{"formula": "Mg30MnSnO32", "sg": "P4/mmm", "xc": "r2SCAN+U", "formation energy [eV/atom]": -2.9}